Ru [P6_3/mmc, No. 194], Ni_Ru at the unstable stacking fault along the 1/3[1-100] slip path on (0001)
functional: r2SCAN meta-GGA
Q_Bader(Ni), site nearest the fault plane: 0.01 e
nearest-neighbor distance of Ni on the site nearest the fault plane: 2.593 Å
Q_Bader(Ni), far from the fault: 0.02 e
nearest-neighbor distance of Ni far from the fault: 2.63 Å
defect relaxation volume away from the fault, in the bulk-like region: -2.4 Å^3